Computed values

| compound | space group | case | method | remark | result |
|---|---|---|---|---|---|
| cuprite Cu2O | - | N–H complex (N_O–H_i), net charge 0 e | r²SCAN | - | Bader charge of Cu (mean over 2 atoms 1.9 Å from the defect's centre) 0.48 e; Bader charge of Cu (one atom 2.1 Å from the defect's centre) 0.51 e; Bader charge of Cu (one atom 2.3 Å from the defect's centre) 0.53 e; Bader charge of Cu (one atom 2.8 Å from the defect's centre) 0.55 e; Bader charge of O (one atom 2.9 Å from the defect's centre) -1.10 e; Bader charge of Cu (mean over 2 atoms 3.0 Å from the defect's centre) 0.56 e |
| Al in place of Hf at the 180° domain wall on (010) in polar orthorhombic (Pca21) HfO2 | - | with the tetragonal pattern reversed and the polar layers in register, which is locally Pbca, charge -1, defect at (0, 0, 0) of the non-polar parent's cell, one defect per 53 Å² of wall, wall moving with oxygen staying in its cation tetrahedron | LDA on r²SCAN+rVV10 geometries | not checked against measurements; uncorrected for its images' field, which can attract the wall | barrier for the wall to step through the defect (easier direction) 1.744 eV; barrier for the wall to step through the defect (harder direction) 1.923 eV; highest overall climb for the wall to pass the defect (easier direction) 1.985 eV; highest overall climb for the wall to pass the defect (harder direction) 1.985 eV |
| a-Al2O3 with an OH site density of 7.2 sites/nm² | - | MoO2Cl2 adsorbed on a full inhibitor layer of ethanethiol (bound by EtSH + OH* → C2H5S* + H2O; 4.5 per nm²), less one molecule per cell,, surface cell area 1.11 nm² | transition-state theory on r²SCAN+rVV10 | not checked against measurements; one patch of a glass that a learned potential made; the slab has a lower form; with estimated vibrations | Arrhenius activation energy of molecular desorption (400 °C) 1.17 eV; log10 of the prefactor of molecular desorption in s⁻¹ (400 °C) 18.2; log10 of the rate constant of molecular desorption in s⁻¹ (250 °C) 6.9; log10 of the rate constant of molecular desorption in s⁻¹ (400 °C) 9.4; log10 of the rate constant of molecular desorption in s⁻¹ (550 °C) 11.0 |
| tetragonal Al3 Ti1 | I4/mmm, no. 139 | aluminum atoms randomly occupying titanium lattice sites, tetragonal D022, Ti-site defect fraction 25%, equivalent to 6.2 in every 100 lattice sites, static atoms, orientationally averaged | r²SCAN + Kubo-Greenwood on PBEsol geometries | not checked against measurements | residual resistivity 110 μΩ cm; residual resistivity per defect concentration 18 μΩ cm per % of sites |
| RuF5 + Zn → RuF4 + ZnF reaction with all species adsorbed on Ru(0001) | - | - | harmonic transition-state theory on r²SCAN+rVV10//rev-vdW-DF2 | the same calculation in rev-vdW-DF2 missed its lab check on barriers; the saddle is only one stage's, and another may be higher; DFT didn't follow the whole path | log10 of the forward rate constant in s⁻¹ (200 °C, per site at unit coverages) 12.3; log10 of the forward rate constant in s⁻¹ (300 °C, per site at unit coverages) 12.4; log10 of the forward rate constant in s⁻¹ (400 °C, per site at unit coverages) 12.5; log10 of the backward rate constant in s⁻¹ (300 °C, per site at unit coverages) 6.4 |
| amorphous In-Ga-Zn-O (In:Ga:Zn = 2:1:2) | - | O atom (bonded to 1 In, 1 Ga and 1 Zn; 2.99 Å from the defect) at interstitial H (charge +1; as a hydroxyl; nearest metals Ga at 2.3 Å, Zn at 2.4 Å, Ga at 2.5 Å, Ga at 2.9 Å and In at 3.3 Å) | HSE06 on r²SCAN geometries | such values missed their lab check; a learned potential made the glass; includes a lasting rearrangement of the glass; the sign means little, as η is near 1 | quadrupole coupling C_Q of ¹⁷O -3.27 MHz |
| pair of neutral Ga and Bi atoms in vacuum | - | lowest-energy spin-unrestricted solution found | scalar-relativistic Hartree-Fock | unlike r2SCAN's | net number of unpaired spins (0.4 Å apart) 2; net number of unpaired spins (0.45 Å apart) 2; net number of unpaired spins (0.5 Å apart) 2; net number of unpaired spins (0.8 Å apart) 2; net number of unpaired spins (2 Å apart) 2 |
| [Cu(C3H4N2)(OH)] in aqueous solution | - | linear, singlet, ligand bound by 1 ring N, protonated at ring N; ligand, in any protonation state: pyrazole | B3LYP-D4/C-PCM with no outer waters | - | N-H bond length of the most positive H 1.018 Å; zero-point energy 223.7 kJ/mol; coordination number of Cu 2 |